According to DD-PBE0 on HSE06 geometries, the Y-Mg pair (Y_Hf–Mg_Hf) in monoclinic hafnium dioxide (charge 0, spin 1/2, about C1 symmetry, nucleus: O with 3 Hf at 2.05 to 2.14 Å, 3.28 Å from the atom with the most spin) has a Fermi contact hyperfine coupling a_iso of ¹⁷O of -14.7 MHz, a ¹⁷O anisotropic HFCC A_aniso (A∥ = A_iso + 2A_aniso) of -13.2 MHz, a nuclear quadrupole coupling constant of ¹⁷O of 0.80 MHz and a site spin magnetisation (Voronoi-cell integration) of 0.076 electrons.

At the DD-PBE0 on HSE06 geometries level, the Y-La pair (Y_Al–La_Al) in alpha-aluminium oxide (R-3c, no. 167) (charge +1, spin 1/2, about C1 symmetry, nucleus: O with 4 Al at 1.86 to 1.98 Å, 2.61 Å from the atom with the most spin) shows a Fermi contact hyperfine coupling a_iso of ¹⁷O of -2.58 MHz, a ¹⁷O anisotropic HFCC A_aniso (A∥ = A_iso + 2A_aniso) of -3.23 MHz, a nuclear quadrupole coupling constant of ¹⁷O of 2.33 MHz and a site spin magnetisation (Voronoi-cell integration) of 0.016 electrons.